Computed values

Calculations on diffusion of the interstitial C along the coincidence interface of B20 CoSi(001) with Ti-terminated TiN(111) (matched at 6:15 surface cells, rotated by 0°, TiN strained by 1.5% and -2.4%) with RPBE (remark: the same calculation in r2SCAN missed its lab check; an idealized interface; not relaxed in its magnetic state; the interface was relaxed in a higher electronic state) yield a segregation energy from the same defect in bulk CoSi (negative if bound) of -3.65 eV.